SnH6S2Cl6 (P213) was studied in HSE06 with spin-orbit coupling, where its excess of the least direct gap over the band gap with spin-orbit coupling in HSE06 equals 0.00 eV.
tetragonal Ca4SbAsO (I4mm, #107) was studied in HSE06 with spin-orbit coupling, where its excess of the least direct gap over the band gap with spin-orbit coupling in HSE06 equals 0.24 eV, its valley splitting of the valence edge in HSE06 equals 0.000 meV, its share of Rashba's pattern in the conduction edge's spins in HSE06 equals 0.00 % and its share of Rashba's pattern in the valence edge's spins in HSE06 equals 0.00 %.